Calculated properties

Crystal, Space group, Case, Method, Remark, Result
N2 Nb1 Ta1, "P-6m2, No. 187", "(11-20) slab, 4.5 Å thick film", PBE, -, work function Φ 4.09 eV
Mo1 Re1 Se8 W2, -, 2D slab, PBEsol, doubtful, "near-Fermi-level density of states (DOS, window half-width ≈ 0.4 eV) 0.354 states/eV per atom; near-EF spin polarization 23.38 %"
Fe2 Ga1 Pr1 Sb1, "I4mm, No. 107", -, SevenNet-l3i5 (machine-learned potential), doubtful: it relaxed to a cell whose proportions differ from the given one's by over 8%; without LO-TO splitting, highest phonon wavenumber at q = 0 (without LO–TO splitting) 242 cm-1
Cu1 La1 O3, "R-3c, No. 167", "(11-20) slab, 5.5 Å thick film", PBEsol, -, computed bandgap 0.00 eV
C1 Si3, "Imm2, No. 44", "P-for-Si substitution (site 3 of 3), 1 out of 24", PBEsol, -, "near-Fermi-level density of states (DOS, window half-width ≈ 0.4 eV) 0.167 states/eV per atom"
Ge2Si, C2/m, -, PBEsol, -, average volume per atom 21.9 Å^3/atom
C1 Fe4 Sn1 Ti2, "P4/mmm, No. 123", -, LDA, doubtful: the cell and its end members may not have kept one structure, "E_mix (ref. TiFe2Sn and TiFe2C, both Fm-3m) 148.7 meV/atom"
Mn1 S2, "Pa-3, No. 205", "(0 0 1) slab, 10.9 Å thick film", PBE, doubtful: it includes the strain energy of another functional's geometry, surface formation energy 0.88 J/m2